{"formula": "Ge₃SbO₈", "sg": "Immm", "xc": "r²SCAN", "magnetic moment [μB per atom]": 0.0}
{"formula": "Cs2CdBeAu2Te4", "sg": "C222", "xc": "r²SCANh", "magnetic moment [μB per atom]": 0.0}
{"formula": "Au₃TaSe₄", "sg": "P-43m", "xc": "r²SCAN+rVV10", "magnetic moment [μB per atom]": 0.0}
{"formula": "CuBe₂BS₄", "sg": "Pnma", "xc": "r²SCAN+rVV10", "magnetic moment [μB per atom]": 0.0}
{"formula": "MgBe₂N₂", "sg": "P-3m1", "xc": "HSE", "magnetic moment [μB per atom]": 0.0}
{"formula": "RuAs", "sg": "P6₃/mmc", "xc": "r²SCAN", "magnetic moment [μB per atom]": 0.0}
{"formula": "In₂SnSe₃", "sg": "P3m1", "xc": "r²SCAN+rVV10", "magnetic moment [μB per atom]": 0.0}
{"formula": "Sc₃Au₃SnGe₂", "sg": "P3m1", "xc": "SCAN", "magnetic moment [μB per atom]": 0.0}
{"formula": "YGaC", "sg": "Cmcm", "xc": "vdW-DF-cx", "magnetic moment [μB per atom]": 0.0}
{"formula": "Mg2ReNi6H9", "sg": "P-31m", "xc": "r²SCAN", "magnetic moment [μB per atom]": 0.0}
{"formula": "MgHgSeS", "sg": "R3m", "xc": "r²SCAN+rVV10", "magnetic moment [μB per atom]": 0.0}
{"formula": "Rh₆Sn₅Bi", "sg": "P2₁/m", "xc": "r²SCAN", "magnetic moment [μB per atom]": 0.0}
{"formula": "FePtSb6", "sg": "Pn-3", "xc": "r²SCAN", "magnetic moment [μB per atom]": 0.0}
{"formula": "Ti₂Ag₃CO₂", "sg": "R-3m", "xc": "GGA-PBEsol", "magnetic moment [μB per atom]": 0.0}
{"formula": "YCuAsO", "sg": "P4/nmm", "xc": "r²SCAN", "magnetic moment [μB per atom]": 0.0}
{"formula": "Cu₃Ge₂Sb", "sg": "P6₃/mmc", "xc": "r²SCAN", "magnetic moment [μB per atom]": 0.0}
{"formula": "Sr2HgGe", "sg": "Fm-3m", "xc": "r²SCAN", "magnetic moment [μB per atom]": 0.0}
{"formula": "minium (Pb₃O₄)", "xc": "r²SCAN", "magnetic moment [μB per atom]": 0.0}
{"formula": "Be12AlB6", "sg": "C2/m", "xc": "r²SCAN", "magnetic moment [μB per atom]": 0.0}
{"formula": "InS", "sg": "R-3m", "xc": "r²SCAN+rVV10", "magnetic moment [μB per atom]": 0.0}
{"formula": "MgSnN₂", "sg": "P4/m", "xc": "HSE", "magnetic moment [μB per atom]": 0.0}
{"formula": "CsKPdC₂", "sg": "P4₁2₁2", "xc": "GGA-PBEsol", "magnetic moment [μB per atom]": 0.0}
{"formula": "AgNbMo₂Te₆", "sg": "P6₃/mcm", "xc": "r²SCAN+rVV10", "magnetic moment [μB per atom]": 0.0}
{"formula": "Cs₂RbAg₂GaS₄", "sg": "P2₁/c", "xc": "r²SCAN+rVV10", "magnetic moment [μB per atom]": 0.0}